Relaxed structures from a DFT study of the aqueous cleavage of the Si-N bond of Si(OSiH3)(NH2)2-NHSiH3 (a cluster model of silicon oxynitride) by H3PO4 with H3O⁺; 3 further explicit waters, its parts already together

They can include metastable forms and fragments. Learned potentials proposed many of the starting structures.

The reactants' complex (23 H, 3 N, 9 O, 1 P and 3 Si atoms, charge +1, singlet), relaxed in B3LYP-D4 in a continuum of water:
39
pbc="F F F"
N -0.21 1.176 1.023
Si -1.315 -0.143 0.483
N -0.427 -1.614 1.018
O -2.645 0.007 1.342
Si -4.224 -0.107 1.839
N -1.516 -0.181 -1.174
Si -2.843 0.342 -2.179
O 4.157 -1.394 1.29
P 2.971 -0.61 0.557
O 2.316 0.233 1.621
O 2.048 -1.572 -0.159
O 3.757 0.285 -0.492
O 0.945 -0.97 -2.531
O 0.205 2.928 -1.068
O 0.74 -1.025 3.498
O 2.156 1.409 -2.283
H -0.559 1.657 1.862
H 0.771 0.849 1.255
H 0.496 -1.721 0.504
H -0.969 -2.476 0.873
H -4.933 -1.065 0.962
H -4.219 -0.584 3.238
H -4.833 1.237 1.744
H -0.69 -0.505 -1.71
H -2.42 1.45 -3.069
H -3.325 -0.781 -3.019
H -3.928 0.804 -1.284
H 1.446 -0.591 2.962
H 0.583 3.781 -0.807
H 1.409 -1.302 -1.719
H 1.09 -1.631 -3.224
H 1.697 0.577 -2.572
H -0.089 1.91 0.266
H -0.151 -1.564 2.032
H 0.929 2.459 -1.549
H 4.617 -2.044 0.732
H 1.183 -1.738 3.981
H 2.597 1.766 -3.07
H 3.181 0.749 -1.173

The products' complex (23 H, 3 N, 9 O, 1 P and 3 Si atoms, charge +1, singlet), relaxed in B3LYP-D4 in a continuum of water:
39
pbc="F F F"
N 1.299 -0.592 -1.534
Si 1.351 -0.687 0.416
N 1.412 -0.751 2.362
O 2.829 -1.388 0.342
Si 4.467 -1.287 0.318
N -2.256 -0.263 1.751
Si -3.976 -0.56 1.221
O 1.333 0.972 0.468
P 0.362 2.219 0.711
O 0.635 2.82 2.048
O 0.825 3.251 -0.407
O -1.059 1.761 0.432
O -1.709 0.773 -1.966
O 0.316 2.43 -2.878
O -1.552 -1.951 -1.664
O -0.015 -1.596 0.488
H 1.362 -1.513 -1.981
H 0.45 -0.144 -1.895
H 2.221 -0.245 2.738
H 0.586 -0.337 2.806
H 5.011 -2.661 0.238
H 4.907 -0.502 -0.861
H 4.949 -0.625 1.556
H -2.164 -0.164 2.771
H -4.391 -1.833 1.839
H -3.936 -0.626 -0.249
H -4.748 0.593 1.722
H -0.547 -1.793 -0.332
H -0.001 3.144 -3.453
H 0.64 2.962 -1.353
H -1.532 1.143 -1.056
H -2.586 1.102 -2.217
H 2.085 -0.041 -1.892
H 1.479 -1.713 2.71
H -0.467 1.85 -2.721
H -1.75 -0.996 -1.825
H -2.399 -2.355 -1.424
H -1.837 0.613 1.31
H -1.593 -1.01 1.462

An intermediate (23 H, 3 N, 9 O, 1 P and 3 Si atoms, charge +1, singlet), relaxed in B3LYP-D4 in a continuum of water:
39
pbc="F F F"
N -0.69 1.874 -0.207
Si -0.944 -0.04 0.188
N -1.097 -1.897 0.698
O -1.927 0.4 1.411
Si -2.604 0.61 2.887
N -1.479 -0.353 -1.427
Si -2.442 0.616 -2.525
O 3.02 -0.851 0.991
P 1.921 0.197 1.36
O 1.614 0.178 2.811
O 0.706 -0.168 0.442
O 2.39 1.624 0.913
O 1.209 -0.202 -2.72
O 3.181 -1.59 -1.451
O -0.138 -1.86 3.439
O 2.321 2.057 -1.623
H -1.565 2.388 -0.354
H -0.253 2.332 0.6
H -0.534 -2.529 0.119
H -2.062 -2.243 0.663
H -3.667 1.635 2.766
H -3.202 -0.662 3.357
H -1.577 1.069 3.85
H -1.648 -1.346 -1.608
H -1.615 1.698 -3.111
H -2.927 -0.289 -3.589
H -3.592 1.249 -1.83
H 0.535 -1.15 3.312
H 3.044 -2.545 -1.54
H 0.303 -0.314 -2.356
H 1.12 -0.272 -3.683
H 1.954 1.262 -2.084
H -0.076 2.074 -1.004
H -0.768 -2.017 1.677
H 2.441 -1.165 -1.954
H 3.083 -1.142 0.005
H 0.37 -2.641 3.703
H 3.185 2.222 -2.029
H 2.41 1.791 -0.098

An intermediate (23 H, 3 N, 9 O, 1 P and 3 Si atoms, charge +1, singlet), relaxed in B3LYP-D4 in a continuum of water:
39
pbc="F F F"
N 0.863 1.859 -0.058
Si 0.864 -0.028 -0.467
N 0.745 0.44 -2.374
O 2.558 -0.032 -0.643
Si 4.027 -0.441 -0.083
N 0.778 -1.917 -0.977
Si 0.848 -3.117 0.374
O -0.897 0.049 -0.451
P -2.213 -0.677 -0.804
O -2.941 -0.932 0.574
O -2.032 -1.922 -1.599
O -3.113 0.338 -1.597
O -3.421 2.608 -0.397
O -1.548 2.506 1.562
O -1.437 -0.066 2.513
O 0.838 -0.433 1.218
H 0.903 2.491 -0.865
H 0.026 2.129 0.487
H -1.529 3.211 2.226
H 1.629 0.827 -2.716
H 4.03 -0.475 1.406
H 5.028 0.554 -0.542
H 4.424 -1.785 -0.579
H 1.528 -2.121 -1.649
H 0.852 -4.446 -0.283
H -0.363 -2.971 1.198
H 2.107 -2.932 1.117
H -0.532 -0.252 2.128
H -2.782 2.605 0.363
H -1.576 1.658 2.065
H -2.414 -0.636 1.387
H -4.3 2.691 0.004
H 1.678 2.094 0.516
H 0.013 1.133 -2.565
H 0.529 -0.356 -2.983
H -3.267 1.232 -1.127
H -1.461 -0.457 3.399
H -0.108 -2.097 -1.487
H 1.665 -0.331 1.709

An intermediate (23 H, 3 N, 9 O, 1 P and 3 Si atoms, charge +1, singlet), relaxed in B3LYP-D4 in a continuum of water:
39
pbc="F F F"
N 0.3 -1.96 -0.87
Si -0.734 -0.429 -0.212
N -1.535 1.216 0.48
O -0.88 0.145 -1.821
Si -0.026 1.05 -2.872
N -2.288 -1.277 -0.304
Si -3.311 -1.333 -1.679
O 2.33 2.037 1.351
P 2.14 0.633 0.741
O 2.052 -0.449 1.869
O 3.439 0.421 -0.079
O 0.898 0.518 -0.12
O 0.446 2.889 2.768
O 3.16 -1.414 -1.853
O -0.815 0.7 3.665
O -0.402 -0.931 1.469
H -0.183 -2.372 -1.672
H 0.385 -2.704 -0.172
H -2.13 1.641 -0.235
H -0.86 1.929 0.769
H 0.161 2.444 -2.389
H 1.312 0.471 -3.161
H -0.79 1.101 -4.145
H -2.664 -1.701 0.542
H -3.83 -0.011 -2.129
H -2.68 -1.97 -2.869
H -4.498 -2.161 -1.32
H 1.091 -0.809 1.878
H 3.846 -2.1 -1.894
H 3.389 -0.318 -0.783
H 0.755 3.429 3.512
H 1.553 2.399 1.964
H 1.256 -1.743 -1.185
H -2.135 1.028 1.286
H 3.112 -1.037 -2.748
H -0.371 0.29 4.422
H -0.018 2.1 3.17
H -0.783 -1.788 1.71
H -0.689 0.068 2.917

An intermediate (23 H, 3 N, 9 O, 1 P and 3 Si atoms, charge +1, singlet), relaxed in B3LYP-D4 in a continuum of water:
39
pbc="F F F"
N 0.117 -2.107 -1.037
Si -0.771 -0.594 -0.199
N -1.423 0.938 0.81
O -1.058 0.147 -1.694
Si -0.365 1.285 -2.637
N -2.341 -1.403 -0.151
Si -3.536 -1.312 -1.38
O 2.532 1.77 0.866
P 2.118 0.259 0.799
O 1.888 -0.344 2.16
O 3.314 -0.428 0.063
O 0.862 0.151 -0.083
O 0.583 3.107 1.927
O 2.751 -1.311 -2.311
O 0.452 1.274 3.912
O -0.395 -1.372 1.541
H -0.503 -2.529 -1.733
H 0.363 -2.856 -0.383
H -2.266 1.308 0.363
H -0.763 1.719 0.903
H -0.138 2.549 -1.888
H 0.934 0.829 -3.195
H -1.288 1.56 -3.765
H -2.625 -1.883 0.699
H -3.072 -1.838 -2.693
H -4.687 -2.15 -0.944
H -4.063 0.059 -1.63
H 0.495 -1.13 1.951
H 3.393 -1.937 -2.685
H 3.134 -0.75 -0.882
H 0.734 4.028 2.187
H 1.815 2.371 1.272
H 0.987 -1.847 -1.524
H -1.694 0.674 1.762
H 2.645 -0.615 -2.98
H 0.952 1.446 4.724
H 0.483 2.588 2.768
H -0.575 -2.313 1.698
H 1.012 0.655 3.388

An intermediate (23 H, 3 N, 9 O, 1 P and 3 Si atoms, charge +1, singlet), relaxed in B3LYP-D4 in a continuum of water:
39
pbc="F F F"
N 1.376 1.342 0.749
Si 0.829 -0.344 0.005
N 0.334 0.531 -1.64
O 2.391 -0.653 -0.549
Si 3.991 -0.46 -0.755
N 0.279 -2.062 -0.734
Si -1.449 -2.599 -0.551
O -0.789 -0.155 0.574
P -1.804 0.779 1.348
O -3.143 0.682 0.494
O -1.263 2.192 1.345
O -2.111 0.18 2.695
O -2.918 1.624 -1.975
O -0.839 3.161 -1.127
O -0.446 -1.721 3.348
O 1.215 -1.163 1.594
H 1.89 1.935 0.091
H 0.56 1.891 1.08
H -0.669 4.112 -1.191
H 0.099 1.533 -1.517
H 4.741 -1.261 0.246
H 4.372 0.969 -0.597
H 4.374 -0.911 -2.116
H 0.893 -2.765 -0.303
H -1.509 -3.923 -1.212
H -2.298 -1.639 -1.274
H -1.761 -2.737 0.879
H 0.51 -1.441 2.342
H -2.221 2.307 -1.819
H -1.01 2.959 -0.169
H -3.08 1.038 -0.445
H -3.704 2.117 -2.257
H 1.993 1.204 1.555
H -0.504 0.128 -2.071
H 1.078 0.482 -2.343
H -1.15 -1.026 3.154
H -0.864 -2.577 3.164
H 0.548 -2.102 -1.726
H 2.059 -1.629 1.706

An intermediate (23 H, 3 N, 9 O, 1 P and 3 Si atoms, charge +1, singlet), relaxed in B3LYP-D4 in a continuum of water:
39
pbc="F F F"
N -0.256 1.86 0.161
Si -0.705 0.133 0.881
N -1.13 -1.618 1.638
O -2.042 0.748 1.556
Si -3.164 1.314 2.617
N -0.963 -0.547 -0.792
Si -2.682 -0.598 -1.42
O 2.388 -1.31 0.256
P 2.255 -0.545 1.553
O 2.525 -1.266 2.826
O 0.764 0.062 1.599
O 3.156 0.766 1.516
O 0.359 0.679 -2.889
O 2.827 -0.122 -2.089
O 0.44 -2.952 -0.574
O 2.562 2.156 -0.666
H -0.947 2.242 -0.494
H -0.21 2.532 0.935
H -0.536 -2.381 1.29
H -2.1 -1.918 1.494
H -4.446 1.452 1.891
H -3.311 0.355 3.737
H -2.722 2.63 3.135
H -0.548 -1.518 -0.835
H -3.127 0.805 -1.493
H -2.6 -1.241 -2.744
H -3.463 -1.39 -0.451
H 1.269 -2.47 -0.315
H 3.594 -0.49 -2.552
H -0.414 -0.025 -1.536
H 0.067 0.254 -3.709
H 2.796 1.475 -1.343
H 0.672 1.915 -0.297
H -0.993 -1.586 2.654
H 1.281 0.357 -2.741
H 2.726 -0.629 -1.236
H 0.652 -3.447 -1.379
H 3.038 2.966 -0.905
H 2.989 1.352 0.72

An intermediate (23 H, 3 N, 9 O, 1 P and 3 Si atoms, charge +1, singlet), relaxed in B3LYP-D4 in a continuum of water:
39
pbc="F F F"
N -1.324 -0.284 -2.22
Si -0.296 -1.013 -0.712
N 0.627 -1.772 0.836
O -0.274 -2.47 -1.469
Si -0.793 -4.006 -1.703
N 1.029 0.08 -1.028
Si 2.143 -0.046 -2.365
O 1.461 3.117 1.435
P 1.152 1.878 2.393
O 1.778 0.618 1.89
O -0.344 1.834 2.674
O 1.927 2.295 3.727
O -1.419 -0.69 2.899
O 0.081 2.751 -0.872
O -1.863 2.047 0.695
O -1.567 -0.527 0.247
H -1.499 0.722 -2.132
H -2.243 -0.735 -2.287
H 0.975 -1.024 1.463
H 0.05 -2.407 1.396
H -2.184 -3.998 -2.218
H 0.102 -4.651 -2.692
H -0.749 -4.758 -0.424
H 1.525 0.315 -0.156
H 3.086 -1.186 -2.226
H 2.929 1.208 -2.45
H 1.357 -0.235 -3.608
H -1.911 1.075 0.427
H 1 3.075 0.554
H -1.042 0.22 2.972
H 0.099 3.292 -1.676
H -1.544 -0.711 1.228
H -0.869 -0.426 -3.127
H 1.447 -2.31 0.539
H -1.245 2.457 0.005
H 1.545 3.057 4.195
H -1.269 2.014 1.567
H 0.404 1.843 -1.113
H -2.283 -0.648 3.334

An intermediate (23 H, 3 N, 9 O, 1 P and 3 Si atoms, charge +1, singlet), relaxed in B3LYP-D4 in a continuum of water:
39
pbc="F F F"
N -1.466 -0.096 -2.045
Si -0.276 -1.019 -0.792
N 0.835 -2.059 0.47
O -0.071 -2.215 -1.894
Si -0.389 -3.622 -2.669
N 0.91 0.277 -0.839
Si 2.396 0.174 -1.772
O 0.875 3.287 1.418
P 0.949 2.044 2.368
O 1.741 0.907 1.644
O -0.38 1.626 2.9
O 1.989 2.445 3.488
O -0.892 -1.087 2.896
O -0.709 2.915 -0.576
O -2.457 1.611 0.996
O -1.509 -0.955 0.301
H -1.755 0.833 -1.722
H -2.328 -0.629 -2.202
H 0.995 -1.591 1.367
H 0.394 -2.958 0.692
H -1.744 -3.571 -3.272
H 0.625 -3.806 -3.732
H -0.322 -4.752 -1.71
H 1.411 0.659 0.704
H 3.104 -1.06 -1.36
H 3.215 1.368 -1.462
H 2.14 0.121 -3.233
H -2.309 0.695 0.681
H 0.248 3.199 0.61
H -0.726 -0.121 3.009
H -1.058 3.705 -1.016
H -1.62 -1.297 3.5
H -1.031 0.032 -2.965
H 1.758 -2.287 0.086
H -1.475 2.497 -0.093
H 1.63 2.988 4.211
H -1.835 1.682 1.753
H 0.457 1.188 -1.003
H -1.322 -1.129 1.264

An intermediate (23 H, 3 N, 9 O, 1 P and 3 Si atoms, charge +1, singlet), relaxed in B3LYP-D4 in a continuum of water:
39
pbc="F F F"
N -1.511 -0.097 -2.065
Si -0.385 -0.992 -0.761
N 0.757 -1.846 0.563
O -0.107 -2.184 -1.829
Si -0.002 -3.675 -2.512
N 0.837 0.374 -0.888
Si 2.16 0.24 -2.138
O 1.094 3.088 1.638
P 1.034 1.731 2.477
O 1.676 0.608 1.706
O -0.368 1.494 2.981
O 2.025 2.056 3.693
O -1.226 -1.075 2.89
O -0.469 2.847 -0.533
O -2.357 1.809 1.067
O -1.62 -0.855 0.298
H -1.823 0.835 -1.769
H -2.363 -0.649 -2.213
H 1.026 -1.193 1.319
H 0.289 -2.647 1
H -1.339 -4.081 -3.004
H 0.954 -3.594 -3.639
H 0.48 -4.651 -1.507
H 1.285 0.5 0.067
H 2.905 -0.99 -1.813
H 2.981 1.456 -1.989
H 1.492 0.165 -3.45
H -2.346 0.9 0.71
H 0.535 3.08 0.808
H -0.921 -0.139 3.024
H -0.715 3.594 -1.099
H -2.048 -1.155 3.397
H -1.081 0.009 -2.99
H 1.632 -2.211 0.171
H -1.29 2.563 -0.045
H 1.668 2.678 4.349
H -1.71 1.757 1.811
H 0.344 1.292 -1.003
H -1.495 -1.042 1.277

An intermediate (23 H, 3 N, 9 O, 1 P and 3 Si atoms, charge +1, singlet), relaxed in B3LYP-D4 in a continuum of water:
39
pbc="F F F"
N 0.271 -1.091 1.926
Si 0.733 -0.309 0.464
N 0.643 1.431 1.326
O 2.272 -0.037 -0.028
Si 3.818 0.5 0.076
N 0.72 -2.015 -0.496
Si 1.532 -2.007 -2.111
O -0.422 0.187 -0.63
P -1.549 1.047 -1.275
O -2.16 1.937 -0.142
O -0.834 2.059 -2.237
O -2.519 0.191 -2
O -2.156 -2.451 -0.968
O -2.52 -1.643 1.704
O 1.102 3.296 -0.965
O -3.663 0.797 1.574
H -1.558 -1.448 1.854
H 0.511 -2.069 2.075
H 1.308 1.537 2.099
H 0.851 2.18 0.646
H 4.259 0.919 -1.274
H 4.687 -0.594 0.572
H 3.891 1.652 1.009
H 1.144 -2.757 0.074
H 2.977 -2.2 -1.885
H 1.239 -0.728 -2.781
H 0.972 -3.139 -2.881
H -3.318 -0.131 1.663
H -2.781 1.468 0.536
H -0.084 2.583 -1.81
H -2.391 -2.271 -0.031
H -2.326 -1.594 -1.415
H 0.342 -0.588 2.81
H -0.285 1.639 1.71
H -2.783 -2.244 2.417
H 0.956 4.246 -0.831
H 1.968 3.229 -1.397
H -0.278 -2.29 -0.622
H -4.57 0.707 1.243
